Calculated properties

TaMoSe4, neutral Se vacancy (next to 2 Mo and 1 Ta) in a sheet, 36-atom cell, from the pure elements; r2SCAN (remark: doubtful: it includes the strain energy of another functional's geometry); formation enthalpy 2.64 eV
WMoSTe3 [P3m1], neutral Cu interstitial, 24-atom cell, from the pure elements; MS2 (remark: doubtful: it includes the strain energy of another functional's geometry); formation enthalpy 1.21 eV
TiMoSe2Te2 [P3m1], neutral Te-on-Se antisite (next to 3 Mo), 24-atom cell, from the pure elements; rev-vdW-DF2; formation enthalpy 0.51 eV
In2NP [R3m, rhombohedral], neutral In vacancy (next to 1 N), 28-atom cell, from the pure elements; PBEsol; formation enthalpy 1.68 eV
Zr3S2Se4 [P-3m1, trigonal], neutral Se antisite on the Zr site (next to 6 Se), 36-atom cell, from the pure elements; r2SCAN (remark: doubtful: it includes the strain energy of another functional's geometry); formation enthalpy 5.73 eV
PtPd2NiSi4 [Pm, monoclinic], neutral Pd antisite on the Pt site (site 1 of 2), 32-atom cell, from the pure elements; vdW-DF2 (remark: doubtful: it includes the strain energy of another functional's geometry); formation enthalpy 0.33 eV
indium monochloride [Cmcm, orthorhombic], neutral H interstitial, 24-atom cell, In-rich; r2SCAN; formation enthalpy 1.42 eV
MgZnSiO4 [Imma, orthorhombic], neutral O vacancy (next to 1 Mg, 2 Si and 1 Zn), 28-atom cell, from the pure elements; optB88-vdW (remark: doubtful: it includes the strain energy of another functional's geometry); formation enthalpy 6.12 eV